Simulation summary

compound & case & functional & remark & quadrupolar coupling constant CQ for nitrogen-14 [MHz] & atomic spin population (Voronoi partitioning) [electrons] \\
\hline
wurtzite aluminium nitride & Si on the N site, charge +1, spin 1, about Cs symmetry, nucleus: N with 4 Al at 1.87 to 1.91 Å, 3.14 Å from the atom with the most spin, mean of 2 alike & r²SCAN on HSE06 geometries & - & 0.26 & 0.078 \\
β-trisilicon tetranitride & complex formed by P on the Si site and a N vacancy, charge -3, spin 1/2, on the N site with 3 Si at a mean 1.74 Å, about Cs symmetry, nucleus: N with 2 Si at 1.62 to 1.63 Å, 2.75 Å from the atom with the most spin & r²SCAN on HSE06 geometries & its atoms moved far from the named sites & -1.26 & 0.127 \\